Calculated properties

r²SCAN run on NaGe₅ in #113, -1% axial strain in the [110] direction finished: ⟨ε_⊥⟩ = 0.176 %